With harmonic transition-state theory on r2SCAN+rVV10//rev-vdW-DF2, we obtain for the elementary step SiH4(ads) + F(ads) → SiH3(ads) + HF(ads) on C54-TiSi2(131) (Si/Ti termination, axes a < b < c) (remark: the same calculation in rev-vdW-DF2 missed its lab check on barriers; a lower path, on which other bonds change too, may exist) a log10(k_f/s⁻¹) at 200 °C, per site at unit coverages of -7.3, a log10(k_f/s⁻¹) at 300 °C, per site at unit coverages of -3.7, a log10(k_f/s⁻¹) at 400 °C, per site at unit coverages of -1.2 and a common logarithm of the rate constant of the back reaction in s⁻¹ per site, at 300 °C and unit coverages of 3.1.
With ωB97X-D3(BJ), we obtain for gaseous Ti(NH2NH)(CH3)Cl2 an electric dipole moment of 5.66 D.
With r2SCAN+rVV10, we obtain for tetragonal (P42/nmc) ZrO2 with Si on 3.12% of the cation sites and Sn on 3.12% of the cation sites (stress-free, one quasi-random Zr30SiSnO64 cell) a mean Z* of Si of 3.81 e, a mean Z* of Zr of 5.42 e, a mean Z* of Sn of 4.43 e and a mean Z* of O of -2.67 e.
Calculations on the band of the wag of H bonded to Mo and Si (the lower in wavenumber of 2 such; one mode per cell) at the reacting site before the step SiH2Cl* → SiH2* + Cl* (earlier: SiH2Cl2 dissociates at its bond to Cl) on bare molybdenum (110) substrate (1.1 nm² surface cell) with DFT (PBEsol) (remark: not checked against measurements) yield an IR intensity per cell from the dynamic dipole normal to the surface of 0.0 km/mol.
With PBEsol ΔSCF on r2SCAN+rVV10 geometries, we obtain for a surface Ti atom (bonded to 6 O; 1.6 Å below the adsorbate-free surface's top heavy atom) beside intact adsorbed HfCl4 on hydroxylated anatase TiO2 (001) facet with 4.7 singly coordinated OH groups per nm² (θ = 0.78 nm⁻²) (remark: its lab check passed, but had no case like this; the real surface's full reconstruction is left out; less sure, as electrons probably drifted into a level that the hole pulls down; less sure for a transition metal in a compound) a Ti 2p3/2 CLS relative to the substrate component of 0.16 eV.
With DFT (r2SCAN), we obtain for vacancy-mediated hafnium diffusion in Os in No. 194 (replacing osmium, with an osmium-site vacancy as its partner) (remark: this method missed its lab check on differences between solutes) an E_a for diffusion, equilibrium c_v of 6.04 eV and a Q at fixed vacancy concentration of 2.76 eV.
Calculations on substitutional chromium in Ta in No. 136 (lowest-energy inequivalent site) with DFT (r2SCAN) (remark: not checked against measurements) yield a heat of solution of Cr from bulk chromium of 0.36 eV.
Calculations on the gas-phase ligand exchange Rh(Me-amd)(CO)2 + SiH2Cl2 → RhCl(CO)2 + SiH2ClN(C(CH3)(NCH3))(CH3) (Me-amd: N,N'-dimethylacetamidinate) with ωB97M-V//ωB97X-D3(BJ) (remark: not checked against measurements; the saddle lies below the separated products; a lower saddle may exist) yield an activation enthalpy at 298 K relative to the separated reactants on the singlet surface of 16.5 kJ/mol.
With RPBE at r2SCAN's lattice, we obtain for Al on Y's site next to a vacancy of O in cubic Y2O3 in Ia-3 (charge 0, C1 symmetry, local vibrational mode: the only one found about its light atoms, mostly of atoms other than the defect's Al) (remark: its lab check passed, but had no case like this; may lie within the host's longitudinal optical band) a vibrational frequency in the harmonic approximation of 609 1/cm.
Calculations on migration of the gallium interstitial in TiB2 in No. 191 with DFT (r2SCAN) yield a q_Bader(Ga) at the transition state of 0.06 e, a magnetic moment of Ga at the transition state of 0 Bohr magnetons, a transition-state relaxation volume of 20.3 Å^3, a nearest gallium-boron distance at the transition state of 1.94 angstrom and a nearest gallium-titanium distance at the transition state of 2.13 angstrom.
Calculations on gaseous InS (name: indium monosulfide) with binary-encounter-Bethe (BEB) theory on G0W0 levels//ωB97X-D3(BJ) (remark: not checked against measurements) yield a 10 eV total electron ionisation (EI) cross-section of 0.585 Å², a 12 eV total electron ionisation (EI) cross-section of 1.76 Å², a 15 eV total electron ionisation (EI) cross-section of 3.47 Å², a 20 eV total electron ionisation (EI) cross-section of 5.48 Å², a 30 eV total electron ionisation (EI) cross-section of 7.76 Å² and a 50 eV total electron ionisation (EI) cross-section of 9.19 Å².
Calculations on one Xe atom in a-Si:H with C_H = 10 at.% (simulation cell: H12Si108) (at one cell's bottleneck, in a ring of 16 Si atoms, centred 1.33 Å from the nearest atom of the undisturbed glass, closest contact Xe to H 2.43 Å, at the transition state) with r2SCAN+rVV10 (remark: a learned potential made the glass) yield a q_Bader(Xe) of 0.03 e, a largest shift in position of a host atom of 1.23 angstrom and a distortion energy of the glass matrix of 1.94 eV.